crystal  case  theory  remark  initial-state indium 1s core-electron binding energy minus its mean value in the film without defects [eV]  In 1s binding energy shift in the initial-state approximation, relative to the same atom without the defect [eV]
amorphous In-Zn-O with In:Zn = 5:1  In atom (bonded to 6 O; 3.13 Å from the defect) at interstitial H (charge -1; as a hydroxyl; nearest metals Zn at 2.2 Å, In at 2.4 Å, In at 2.5 Å, In at 2.7 Å and In at 3.1 Å)  r²SCAN  not checked against measurements; a learned potential made the glass; the structure isn't a minimum in HSE06; it may ionize in a larger cell; metals trap two of the electrons, and in HSE06 such forms are almost never as stable as charge +1; includes a lasting rearrangement of the glass; without the cell's charged background, about 0.2 eV higher per unit of positive charge; with the core hole its sign may differ  -0.25  0.11
amorphous In-Ga-O with In:Ga = 3:1  In atom (bonded to 6 O; 3.77 Å from the defect) at interstitial H (charge -1; as H on metal; nearest metals Ga at 1.7 Å, In at 2.3 Å, Ga at 2.9 Å, Ga at 3.2 Å and In at 3.3 Å)  r²SCAN  not checked against measurements; a learned potential made the glass; usually not the lowest form at this charge; without the cell's charged background, about 0.2 eV higher per unit of positive charge; with the core hole its sign may differ  -0.19  -0.12
amorphous indium gallium zinc oxide with an atomic ratio of In:Ga:Zn = 1:3:6  In atom (bonded to 5 O; 2.74 Å from the defect) at interstitial H (charge +1; as a hydroxyl; nearest metals Zn at 2.2 Å, Zn at 2.4 Å, Ga at 2.4 Å, In at 2.7 Å and Zn at 2.8 Å)  r²SCAN  not checked against measurements; a learned potential made the glass; without the cell's charged background, about 0.2 eV higher per unit of positive charge; with the core hole its sign may differ  0.77  0.39
amorphous indium gallium zinc oxide with an atomic ratio of In:Ga:Zn = 2:1:1  In atom (bonded to 6 O; 2.45 Å from the defect) at interstitial H (charge +1; as a hydroxyl; nearest metals In at 2.5 Å, In at 2.5 Å, Ga at 2.5 Å, Ga at 2.5 Å and In at 2.9 Å)  r²SCAN  not checked against measurements; a learned potential made the glass; without the cell's charged background, about 0.2 eV higher per unit of positive charge; with the core hole its sign may differ  -0.38  0.13
amorphous indium gallium zinc oxide with an atomic ratio of In:Ga:Zn = 4:1:1  In atom (bonded to 6 O; 3.65 Å from the defect) at an O vacancy (charge +2; the missing O was bonded to 3 In; nearest metals In at 2.3 Å, In at 2.4 Å, In at 2.8 Å, In at 3.6 Å and In at 3.6 Å)  r²SCAN  not checked against measurements; a learned potential made the glass; includes a lasting rearrangement of the glass; without the cell's charged background, about 0.2 eV higher per unit of positive charge; with the core hole its sign may differ  -0.05  0.28
amorphous indium gallium zinc oxide with an atomic ratio of In:Ga:Zn = 10:1:1  In atom (bonded to 6 O; to 5 O without the defect; 2.75 Å from the defect) at interstitial H (charge +1; as a hydroxyl; nearest metals Ga at 2.4 Å, In at 2.6 Å, In at 2.8 Å, In at 2.9 Å and Zn at 3.2 Å)  r²SCAN  not checked against measurements; a learned potential made the glass; includes a lasting rearrangement of the glass; without the cell's charged background, about 0.2 eV higher per unit of positive charge; with the core hole its sign may differ  0.02  0.32
amorphous In2O3  In atom (bonded to 4 O; 3.12 Å from the defect) at interstitial H (charge -1; as H on metal; nearest metals In at 1.9 Å, In at 2.8 Å, In at 2.8 Å, In at 3.1 Å and In at 3.5 Å)  r²SCAN  not checked against measurements; a learned potential made the glass; usually not the lowest form at this charge; without the cell's charged background, about 0.2 eV higher per unit of positive charge; with the core hole its sign may differ  0.47  -0.02
amorphous indium gallium zinc oxide with an atomic ratio of In:Ga:Zn = 1:4:1  In atom (bonded to 5 O; 3.81 Å from the defect) at interstitial H (charge -1; as a hydroxyl; nearest metals Ga at 2.4 Å, Ga at 2.5 Å, In at 2.5 Å, Ga at 3.3 Å and Ga at 3.5 Å)  r²SCAN  not checked against measurements; a learned potential made the glass; the structure isn't a minimum in HSE06; metals trap two of the electrons, and in HSE06 such forms are almost never as stable as charge +1; includes a lasting rearrangement of the glass; without the cell's charged background, about 0.2 eV higher per unit of positive charge; with the core hole its sign may differ  0.30  0.10
amorphous indium gallium zinc oxide with an atomic ratio of In:Ga:Zn = 2:3:1  In atom (bonded to 5 O; 3.81 Å from the defect) at an O vacancy holding one H (charge +1; as H on metal; the missing O was bonded to 1 In and 2 Ga; nearest metals Ga at 1.8 Å, In at 1.9 Å, Ga at 2.8 Å, Ga at 3.3 Å and Ga at 3.4 Å)  r²SCAN  not checked against measurements; a learned potential made the glass; without the cell's charged background, about 0.2 eV higher per unit of positive charge; with the core hole its sign may differ  0.10  0.14
amorphous indium gallium zinc oxide with an atomic ratio of In:Ga:Zn = 5:1:3  In atom (bonded to 5 O; to 6 O without the defect; 2.46 Å from the defect) at an O vacancy (charge +2; the missing O was bonded to 2 In and 2 Zn; nearest metals In at 2.3 Å, In at 2.5 Å, Zn at 2.5 Å, Zn at 2.7 Å and Zn at 2.8 Å)  r²SCAN  not checked against measurements; a learned potential made the glass; includes a lasting rearrangement of the glass; without the cell's charged background, about 0.2 eV higher per unit of positive charge; with the core hole its sign may differ  0.17  0.49
amorphous In-Zn-O with In:Zn = 1:3  In atom (with a share of the trapped electrons; neighbours O at 2.19, 2.21, 2.24 and 2.36 Å; H at 2.32 Å; nearest metal In at 2.88 Å; 2.06 Å from the defect) at an O vacancy holding one H (charge -1; as H on metal; the missing O was bonded to 2 In and 1 Zn; nearest metals Zn at 1.9 Å, In at 2.1 Å, In at 2.2 Å, Zn at 2.6 Å and Zn at 2.9 Å)  r²SCAN  not checked against measurements; a learned potential made the glass; it may ionize in a larger cell; metals trap two of the electrons, and in HSE06 such forms are almost never as stable as charge +1; without the cell's charged background, about 0.2 eV higher per unit of positive charge; with the core hole its sign may differ  0.33  0.48
amorphous indium gallium zinc oxide with an atomic ratio of In:Ga:Zn = 3:2:1  In atom (bonded to 7 O; 3.96 Å from the defect) at interstitial H (charge +1; as a hydroxyl; nearest metals In at 2.3 Å, In at 2.5 Å, In at 2.6 Å, Zn at 2.7 Å and In at 2.8 Å)  r²SCAN  not checked against measurements; a learned potential made the glass; without the cell's charged background, about 0.2 eV higher per unit of positive charge; with the core hole its sign may differ  0.39  0.12
amorphous In-Ga-Zn oxide (In:Ga:Zn = 4:2:3)  In atom (bonded to 5 O; 2.58 Å from the defect) at an O vacancy with one H 2.2 Å away (charge -1; as H on metal; the missing O was bonded to 1 In, 1 Ga and 2 Zn; the metals nearest to the vacant site are Zn at 1.4 Å, Ga at 1.5 Å, Zn at 2.0 Å, In at 2.4 Å and Zn at 3.4 Å)  r²SCAN  not checked against measurements; a learned potential made the glass; it may ionize in a larger cell; metals trap two of the electrons, and in HSE06 such forms are almost never as stable as charge +1; without the cell's charged background, about 0.2 eV higher per unit of positive charge; with the core hole its sign may differ  0.04  -0.08
amorphous In-Ga-O with In:Ga = 1:1  In atom (bonded to 6 O; 3.64 Å from the defect) at interstitial H (charge -1; as H on metal; nearest metals In at 1.8 Å, Ga at 2.9 Å, Ga at 3.0 Å, Ga at 3.2 Å and Ga at 3.3 Å)  r²SCAN  not checked against measurements; a learned potential made the glass; usually not the lowest form at this charge; without the cell's charged background, about 0.2 eV higher per unit of positive charge; with the core hole its sign may differ  0.21  0.00
amorphous In-Ga-O with In:Ga = 2:1  In atom (neighbours O at 2.07, 2.11, 2.15, 2.15 and 2.16 Å; nearest metal Ga at 3.03 Å; 2.21 Å from the defect) at an O vacancy (charge +2; the missing O was bonded to 4 In; nearest metals In at 2.2 Å, In at 2.4 Å, In at 2.6 Å, In at 2.7 Å and In at 3.5 Å)  r²SCAN  not checked against measurements; a learned potential made the glass; without the cell's charged background, about 0.2 eV higher per unit of positive charge; with the core hole its sign may differ  0.21  0.64
amorphous In-Zn-O with In:Zn = 1:1  In atom (bonded to 5 O; 3.63 Å from the defect) at an O vacancy (charge +2; the missing O was bonded to 4 In; nearest metals In at 2.2 Å, In at 2.3 Å, In at 2.4 Å, In at 2.8 Å and Zn at 3.2 Å)  r²SCAN  not checked against measurements; a learned potential made the glass; without the cell's charged background, about 0.2 eV higher per unit of positive charge; with the core hole its sign may differ  -0.09  0.13
amorphous In-Ga-O with In:Ga = 1:5  In atom (bonded to 4 O and 1 H; to 4 O without the defect; 2.02 Å from the defect) at interstitial H (charge -1; as H on metal; nearest metals Ga at 1.6 Å, In at 2.0 Å, In at 3.3 Å, Ga at 3.4 Å and Ga at 3.5 Å)  r²SCAN  not checked against measurements; a learned potential made the glass; usually not the lowest form at this charge; without the cell's charged background, about 0.2 eV higher per unit of positive charge; with the core hole its sign may differ  0.09  -0.12
amorphous In-Ga-Zn oxide (In:Ga:Zn = 1:1:2)  In atom (bonded to 6 O; 2.66 Å from the defect) at interstitial H (charge +1; as a hydroxyl; nearest metals Zn at 2.4 Å, Zn at 2.4 Å, Zn at 2.5 Å, In at 2.7 Å and Zn at 2.8 Å)  r²SCAN  not checked against measurements; a learned potential made the glass; includes a lasting rearrangement of the glass; without the cell's charged background, about 0.2 eV higher per unit of positive charge; with the core hole its sign may differ  0.25  -0.03
a-InGaZnO₄ at a low density of 5.53 g/cm³  In atom (bonded to 5 O; 2.97 Å from the defect) at interstitial H (charge +1; as a hydroxyl; nearest metals Ga at 2.3 Å, Zn at 2.3 Å, Zn at 2.7 Å, Ga at 2.8 Å and In at 3.0 Å)  r²SCAN  not checked against measurements; a learned potential made the glass; without the cell's charged background, about 0.2 eV higher per unit of positive charge; with the core hole its sign may differ  0.12  0.17
amorphous indium gallium zinc oxide with an atomic ratio of In:Ga:Zn = 1:3:2  In atom (bonded to 6 O; 3.98 Å from the defect) at an O vacancy with one H 3.6 Å away (charge -1; as H on metal; the missing O was bonded to 1 Ga and 3 Zn; the metals nearest to the vacant site are Zn at 1.2 Å, Ga at 1.6 Å, Zn at 2.4 Å, Ga at 3.0 Å and Ga at 3.5 Å)  r²SCAN  not checked against measurements; a learned potential made the glass; metals trap two of the electrons, and in HSE06 such forms are almost never as stable as charge +1; without the cell's charged background, about 0.2 eV higher per unit of positive charge; with the core hole its sign may differ  0.57  0.11
amorphous indium gallium zinc oxide with an atomic ratio of In:Ga:Zn = 2:1:3  In atom (bonded to 6 O; 3.56 Å from the defect) at interstitial H (charge +1; as a hydroxyl; nearest metals Zn at 2.4 Å, In at 2.5 Å, Zn at 2.7 Å, In at 2.7 Å and Ga at 3.0 Å)  r²SCAN  not checked against measurements; a learned potential made the glass; includes a lasting rearrangement of the glass; without the cell's charged background, about 0.2 eV higher per unit of positive charge; with the core hole its sign may differ  -0.28  0.10
amorphous In-Zn-O with In:Zn = 2:1  In atom (bonded to 5 O; 2.74 Å from the defect) at interstitial H (charge +1; as a hydroxyl; nearest metals In at 2.6 Å, Zn at 2.6 Å, In at 2.7 Å, In at 2.7 Å and In at 3.0 Å)  r²SCAN  not checked against measurements; a learned potential made the glass; includes a lasting rearrangement of the glass; without the cell's charged background, about 0.2 eV higher per unit of positive charge; with the core hole its sign may differ  0.46  0.08
amorphous indium gallium zinc oxide with an atomic ratio of In:Ga:Zn = 3:1:2  In atom (bonded to 5 O; to 6 O without the defect; 2.54 Å from the defect) at an O vacancy holding two H (charge 0; as two H on metals; the missing O was bonded to 4 In; nearest metals In at 2.1 Å, In at 2.2 Å, In at 2.5 Å, In at 2.5 Å and Ga at 3.6 Å)  r²SCAN  not checked against measurements; a learned potential made the glass; with the core hole its sign may differ  0.53  0.52
amorphous indium gallium zinc oxide with an atomic ratio of In:Ga:Zn = 3:1:1  In atom (bonded to 5 O; 3.85 Å from the defect) at an O vacancy with one H 2.7 Å away (charge -1; as H on metal; the missing O was bonded to 2 In and 1 Ga; the metals nearest to the vacant site are In at 1.5 Å, Ga at 1.7 Å, In at 2.9 Å, Zn at 3.2 Å and In at 3.3 Å)  r²SCAN  not checked against measurements; a learned potential made the glass; metals trap two of the electrons, and in HSE06 such forms are almost never as stable as charge +1; includes a lasting rearrangement of the glass; without the cell's charged background, about 0.2 eV higher per unit of positive charge; with the core hole its sign may differ  0.12  -0.04
amorphous In-Zn-O with In:Zn = 1:2  In atom (bonded to 5 O; 2.78 Å from the defect) at interstitial H (charge -1; as H on metal; nearest metals Zn at 1.6 Å, Zn at 1.7 Å, In at 2.8 Å, Zn at 2.8 Å and Zn at 3.3 Å)  r²SCAN  not checked against measurements; a learned potential made the glass; usually not the lowest form at this charge; without the cell's charged background, about 0.2 eV higher per unit of positive charge; with the core hole its sign may differ  0.32  -0.03